Simulation summary

compound; functional; remark; result
SnS₂ (0001) (P3̄m1)/B₆O (0001) (R3̄m) interface; r2SCAN+rVV10; -; "ideal work of separation (W_sep) 1.72 J m-2; shortest film–substrate distance 1.83 Å; interfacial dipole 0.763 eV"
RhSi (111) (P2₁3)/ZnO (0001)B (P6₃mc) interface, fit 2; r2SCAN+rVV10; this method failed a lab check: work of separation; ideal work of separation (W_sep) 2.39 J m-2
Pm-3m RbMnF3(100) on I4/mmm PbF4(001); r2SCAN+rVV10; -; "ideal work of separation (W_sep) 1.23 J m-2; shortest film–substrate distance 1.83 Å; interfacial dipole -4.11 eV"
Ti₅Si₄ (001) (P4₁2₁2)/AgInTe₂ (001) (I4̄2d) interface; r2SCAN+rVV10; this method failed a lab check: work of separation; ideal work of separation (W_sep) 2.17 J m-2
AgAlTe₂ (110) (I4̄2d)/AgGaTe₂ (110) (I4̄2d) interface; r2SCAN+rVV10; -; "ideal work of separation (W_sep) 0.840 J m-2; shortest film–substrate distance 2.62 Å; interfacial dipole 0.0297 eV"
TmMg (100) (Pm3̄m)/ZnAl₂O₄ (100) (Fd3̄m) interface; r2SCAN+rVV10; this method failed a lab check: work of separation; ideal work of separation (W_sep) 4.20 J m-2
MgF₂ (110) (P4₂/mnm)/PtO₂ (110) (Pnnm) interface; r2SCAN+rVV10; -; "ideal work of separation (W_sep) 2.09 J m-2; shortest film–substrate distance 2.00 Å; interfacial dipole -0.696 eV"
Fm-3m BaF2(111) on R-3 BaSnF6(11-20); r2SCAN+rVV10; -; "ideal work of separation (W_sep) 0.413 J m-2; shortest film–substrate distance 2.47 Å; interfacial dipole -0.423 eV"
Al (111) (Fm3̄m)/Ga₂O₃ (0001) (R3̄c) interface; r2SCAN+rVV10; this method failed a lab check: work of separation; ideal work of separation (W_sep) 1.86 J m-2
In (110) (I4/mmm)/NaI (100) (Fm3̄m) interface; r2SCAN+rVV10; this method failed a lab check: work of separation; ideal work of separation (W_sep) 0.242 J m-2
P-6m2 WC(10-10) on Pm-3m NiAl(110); r2SCAN+rVV10; -; "ideal work of separation (W_sep) 3.85 J m-2; shortest film–substrate distance 1.87 Å; work function of WC minus that of NiAl 0.511 eV"
LiCl (100) (Fm3̄m)/BaSe (100) (Fm3̄m) interface; r2SCAN+rVV10; -; "ideal work of separation (W_sep) 0.337 J m-2; shortest film–substrate distance 2.60 Å; interfacial dipole 0.805 eV"
KBr (110) (Fm3̄m)/HgCdTe₂ (112) (P4̄m2) [zincblende (110)] interface, fit 3; r2SCAN+rVV10; -; "ideal work of separation (W_sep) 0.411 J m-2; shortest film–substrate distance 2.81 Å; interfacial dipole -0.946 eV"
AlN (101̄0) (P6₃mc)/Na₂PtO₂ (011) (Immm) interface; r2SCAN+rVV10; -; "ideal work of separation (W_sep) 1.94 J m-2; shortest film–substrate distance 1.96 Å; interfacial dipole 4.10 eV"
RbI (100) (Fm3̄m)/Ca₃BN₃ (110) (P4/mmm) interface; r2SCAN+rVV10; -; "ideal work of separation (W_sep) 0.378 J m-2; shortest film–substrate distance 3.21 Å; interfacial dipole -0.382 eV"
BeO (101̄0) (P6₃mc)/BaTiO₃ (210) (P4mm) interface; r2SCAN+rVV10; -; "ideal work of separation (W_sep) 1.64 J m-2; shortest film–substrate distance 1.60 Å; interfacial dipole 0.665 eV"
MgCl₂ (0001) (P3̄m1)/CdZnTe₂ (112) (P4̄m2) [zincblende (110)] interface; r2SCAN+rVV10; -; "ideal work of separation (W_sep) 0.139 J m-2; shortest film–substrate distance 3.67 Å; interfacial dipole -0.0547 eV"
Fm-3m RbCl(100) on Fm-3m BaS(100); r2SCAN+rVV10; -; "ideal work of separation (W_sep) 0.562 J m-2; shortest film–substrate distance 3.24 Å; interfacial dipole -0.563 eV"
KI (110) (Fm3̄m)/AgAlTe₂ (110) (I4̄2d) interface; r2SCAN+rVV10; -; "ideal work of separation (W_sep) 0.287 J m-2; shortest film–substrate distance 2.67 Å; interfacial dipole -1.41 eV"
LiF (100) (Fm3̄m)/LiNbO₂ (0001) (P6₃/mmc) interface; r2SCAN+rVV10; -; "ideal work of separation (W_sep) 0.706 J m-2; shortest film–substrate distance 1.81 Å; interfacial dipole 0.747 eV"
P-6m2 MoP(0001) on P63mc AlN(11-20), fit 2; r2SCAN+rVV10; this method failed a lab check: work of separation; ideal work of separation (W_sep) 2.94 J m-2
Re(0001) on YVO4(100) (zircon structure); r2SCAN+rVV10; this method failed a lab check: a work of adhesion's change between two substrates; "separation work 1.00 J m-2; adhesion work (no more than twice the surface energy of the metal) 1.00 J m-2; equilibrium wetting angle θeq 133 °"
BaO (100) (Fm3̄m)/Ca₃WO₆ (101̄) (P2₁/c) interface; r2SCAN+rVV10; -; "ideal work of separation (W_sep) 0.782 J m-2; shortest film–substrate distance 2.29 Å; interfacial dipole -2.11 eV"
CdF₂ (110) (Fm3̄m)/Y₆WO₁₂ (011̄2) (R3̄) interface; r2SCAN+rVV10; -; "ideal work of separation (W_sep) 1.89 J m-2; shortest film–substrate distance 2.18 Å; interfacial dipole -0.0125 eV"
BL SiH; r2SCAN+rVV10; -; "work of adhesion (Wad) 0.127 J m-2; tangential interface stiffness (Kt) 16.0 GPa/nm; van der Waals gap (nucleus to nucleus) 1.34 Å"
P63/mmc Sr(0001) on Fm-3m SrO(100); r2SCAN+rVV10; this method failed a lab check: work of separation; ideal work of separation (W_sep) 0.459 J m-2
Te₂SO₇ (010) (Pmn2₁)/CdSe (101̄0) (P6₃mc) interface; r2SCAN+rVV10; -; "ideal work of separation (W_sep) 0.129 J m-2; shortest film–substrate distance 3.15 Å; interfacial dipole -0.199 eV"
SrSnO₃ (010) (Pnma)/SrZrO₃ (100) (Pm3̄m) interface; r2SCAN+rVV10; -; "ideal work of separation (W_sep) 3.20 J m-2; shortest film–substrate distance 2.02 Å; interfacial dipole 1.65 eV"
AgBr (110) (Fm3̄m)/SrAu₂O₄ (110) (I4₁/a) interface; r2SCAN+rVV10; -; "ideal work of separation (W_sep) 1.37 J m-2; shortest film–substrate distance 2.06 Å; interfacial dipole 0.715 eV"
Fm-3m KF(100) on R-3m KPrO2(10-14); r2SCAN+rVV10; -; "ideal work of separation (W_sep) 0.842 J m-2; shortest film–substrate distance 2.57 Å; interfacial dipole -0.479 eV"
WN (101̄0) (P6̄m2)/Rb₂Te (111) (Fm3̄m) interface, fit 3; r2SCAN+rVV10; this method failed a lab check: work of separation; ideal work of separation (W_sep) 0.340 J m-2
Fd-3m Si(110) on R-3m KPrO2(10-14); r2SCAN+rVV10; -; "ideal work of separation (W_sep) 0.955 J m-2; shortest film–substrate distance 1.62 Å; interfacial dipole 2.31 eV"